1. orthorhombic Sc₃Zr₂TiCo₆ in Cmmm: DFT (PBEsol) ΔH_f -0.4 eV/atom
2. orthorhombic K₂PdS₂ in Cmc2₁: HSE06 hybrid DFT conduction-band effective mass 0.74 m₀